At the PBEsol on HSE06 geometries level, the As–vacancy pair (E center) (V_Ge–As_Ge) in Ge (at the measured lattice, charge 0, spin 1/2, about Cs symmetry, nucleus: Ge with 4 Ge at 2.45 to 2.46 Å, 4.18 Å from the atom with the most spin) (remark: probably depends on the cell's size; sensitive to the k-mesh; rough, as it's sensitive to the k-mesh; the isotropic part lacks core polarization) shows a ⁷³Ge isotropic HF parameter a of -4.95 MHz and an anisotropic ⁷³Ge hyperfine coupling constant b (A∥ = a + 2b) of -1.62 MHz.